According to PBEsol, ScInN2 [Pmm2] (-0.75% biaxial strain in the (001) plane) has a strain energy of 1.859 meV atom⁻¹ and an avg. in-plane stress (+ = tension) of -3.136 GPa. At the MACE-MPA-0 (machine-learned potential) level, a sheet of CrNbTe4 (+1% biaxial strain in its plane) shows a strain energy of 1.093 meV atom⁻¹ and a mean in-plane stress (σxx + σyy)/2 (negative in compression) of 0.423 N/m. According to SevenNet-0+D3(BJ) (machine-learned potential), BiSbS2I2 [Pmn21, No. 31] ([100] axis strained uniaxially by +0.5%) has a strain energy of 0.088 meV atom⁻¹ and a σ (uniaxial, tension positive) of 0.194 GPa. According to PBEsol, Ba2HfPbO6 [P4/mmm, No. 123] (biaxially strained by +1.5% in the (001) plane) has a strain energy of 6.011 meV atom⁻¹ and an avg. in-plane stress (+ = tension) of 4.452 GPa. According to CHGNet 0.3.0 (machine-learned potential), W2MoO9 [P-3m1, No. 164] ([0001] axis strained uniaxially by -0.8%) has a strain energy of 0.387 meV atom⁻¹ and a σ (uniaxial, tension positive) of -1.031 GPa. According to MACE-MPA-0 (machine-learned potential), TiCr3Al2C2 [P3m1, No. 156] ([11-20] axis strained uniaxially by +3%) has a strain energy of 8.039 meV atom⁻¹ and a σ (uniaxial, tension positive) of 7.239 GPa. According to r2SCAN, delafossite CuAlO2 [R-3m] (+1.6% biaxial strain in the (0001) plane, other dimensions held) has a strain energy of 5.320 meV atom⁻¹ and an avg. in-plane stress (+ = tension) of 5.991 GPa. At the HSE03 level, ZrPtS4 [P2/m] (+3% uniaxial strain along [010]) (remark: doubtful: it includes the strain energy of another functional's geometry) shows a strain energy of 7.257 meV atom⁻¹. According to PET-OMat-S (machine-learned potential), In2GaAsSb2 [P3m1, No. 156] ([1-100] axis strained uniaxially by -1%) has a strain energy of 0.523 meV atom⁻¹ and a σ (uniaxial, tension positive) of -0.542 GPa. According to LDA, tetragonal zirconium oxide (biaxially strained by -3.6% in the (001) plane) has a strain energy of 56.67 meV atom⁻¹ and an avg. in-plane stress (+ = tension) of -24.29 GPa. At the PBE level, anatase (titania) ([001] axis strained uniaxially by +2%) shows a strain energy of 1.315 meV atom⁻¹ and a σ (uniaxial, tension positive) of 2.042 GPa. According to PET-OMat-S (machine-learned potential), a sheet of Hf2VSe6 (-1% biaxial strain in its plane) has a strain energy of 1.732 meV atom⁻¹ and a mean in-plane stress (σxx + σyy)/2 (negative in compression) of -0.724 N/m. At the r2SCAN level, BaAgAs [P63/mmc, No. 194] (biaxially strained by -1.5% in the (10-10) plane) shows a strain energy of 4.382 meV atom⁻¹ and an avg. in-plane stress (+ = tension) of -1.622 GPa. At the r2SCAN level, NbWMoSi6 [Fmm2, No. 42] (biaxially strained by -2.4% in the (001) plane) (remark: doubtful) shows a strain energy of 30.39 meV atom⁻¹. At the PBE+D3(BJ) level, Br2Cl3F3 [Cm, No. 8] ([010] axis strained uniaxially by -2.4%) shows a strain energy of 1.100 meV atom⁻¹ and a σ (uniaxial, tension positive) of -0.366 GPa. According to MACE-MPA-0 (machine-learned potential), NaAgClBr [R3m] (+1% biaxial strain in the (0001) plane) has a strain energy of 0.569 meV atom⁻¹ and an avg. in-plane stress (+ = tension) of 0.365 GPa. According to PET-OMAD-S (machine-learned potential), Zr3Ti4N7 [C2/m] (+1.6% uniaxial strain along [001], other dimensions held) has a strain energy of 3.765 meV atom⁻¹ and a σ (uniaxial, tension positive) of 6.990 GPa. According to MACE-MPA-0 (machine-learned potential), Ge3Si3N8 [R3, No. 146] (under uniaxial strain of -3.6% in the [0001] direction, other dimensions fixed) has a strain energy of 19.76 meV atom⁻¹ and a σ (uniaxial, tension positive) of -16.89 GPa. According to PBE, CdZnW2O8 [P2, No. 3] (strained +4.5% in shear between [001] and [010]) has a strain energy of 3.866 meV atom⁻¹ and a σ_shear of 2.233 GPa. According to SevenNet-l3i5 (machine-learned potential), β-silicon nitride ([0001] axis strained uniaxially by -1.5%) has a strain energy of 3.541 meV atom⁻¹ and a σ (uniaxial, tension positive) of -7.202 GPa. According to r2SCAN, zinc-blende manganese mononitride [F-43m, No. 216] (biaxially strained by -2% in the (110) plane) has a strain energy of 6.239 meV atom⁻¹ and an avg. in-plane stress (+ = tension) of -5.271 GPa. According to PET-MAD-S 1.6 (machine-learned potential), Ti7NbC4 [R3m, No. 160] (biaxially strained by -2.4% in the (10-10) plane) has a strain energy of 13.34 meV atom⁻¹ and an avg. in-plane stress (+ = tension) of -7.189 GPa. According to PET-MAD-S 1.6 (machine-learned potential), InAl3P2As2 [R3m] (-0.75% biaxial strain in the (0001) plane) has a strain energy of 1.240 meV atom⁻¹ and an avg. in-plane stress (+ = tension) of -1.176 GPa. According to PET-OMAD-S+D3(BJ) (machine-learned potential), HZO (HfZrO4) [Pc, No. 7] (-1.5% (001) biaxial strain, out-of-plane dimension fixed) has a strain energy of 8.819 meV atom⁻¹ and an avg. in-plane stress (+ = tension) of -9.001 GPa. At the PBEsol level, Ge3Si [P-6m2, No. 187] ([0001] axis strained uniaxially by -1.5%) shows a strain energy of 2.641 meV atom⁻¹ and a σ (uniaxial, tension positive) of -2.461 GPa. According to MACE-MPA-0 (machine-learned potential), Cd2ZnTe3 [Imm2, No. 44] ([001] axis strained uniaxially by +1.5%) has a strain energy of 0.569 meV atom⁻¹ and a σ (uniaxial, tension positive) of 0.364 GPa. According to MACE-MPA-0 (machine-learned potential), Ge2Sb2SeTe4 [Cm, No. 8] (biaxially strained by -1.5% in the (010) plane) has a strain energy of 2.330 meV atom⁻¹ and an avg. in-plane stress (+ = tension) of -0.329 GPa. At the PET-MAD-S 1.6 (machine-learned potential) level, HfZr4Ti3Si8 [Pm, No. 6] (+1.5% (001) biaxial strain, out-of-plane dimension fixed) shows a strain energy of 7.242 meV atom⁻¹ and an avg. in-plane stress (+ = tension) of 4.546 GPa. According to PBEsol, PtNiSi [F-43m] (-1.5% biaxial strain in the (110) plane) (remark: doubtful) has a strain energy of 5.148 meV atom⁻¹. According to r2SCAN, HgZnSe2 [P3m1, No. 156] (biaxially strained by +0.8% in the (10-10) plane) has a strain energy of 0.790 meV atom⁻¹ and an avg. in-plane stress (+ = tension) of 0.678 GPa. At the EAM (force field) level, B11 TiAg [P4/nmm, No. 129] ([001] axis strained uniaxially by +1.5%) shows a strain energy of 0.558 meV atom⁻¹ and a σ (uniaxial, tension positive) of 0.662 GPa. At the PET-OMAD-S (machine-learned potential) level, Sc7InN8 [C2/m, No. 12] ([010] axis strained uniaxially by +0.75%) shows a strain energy of 0.652 meV atom⁻¹ and a σ (uniaxial, tension positive) of 2.412 GPa.